According to HSE, the point defect Si_Te in rhombohedral Bi2Te3 (on the 6c site with 3 Bi + 2 Te neighbours at a mean 3.36 Å) has a shortest Si–Te separation, defect charge +4 of 2.62 Å, an off-center distance of the Si dopant, charge state +4 of 2.25 Å, a shortest Si–Te separation, defect charge 0 of 2.65 Å, an off-center distance of the Si dopant, charge state 0 of 0.26 Å, a shortest Si–Bi separation, defect charge -2 of 2.80 Å and an off-center distance of the Si dopant, charge state -2 of 0.20 Å. According to HSE, Si on Te's site in BiSbTe3 (P2/m) (an ordered alloy, on the 2n site with 1 Sb + 2 Bi neighbours at a mean 3.04 Å) has a shortest Si–Te separation, defect charge 0 of 2.63 Å, an off-center distance of the Si dopant, charge state 0 of 0.28 Å, a shortest Si–Sb separation, defect charge -2 of 2.69 Å and an off-center distance of the Si dopant, charge state -2 of 0.19 Å.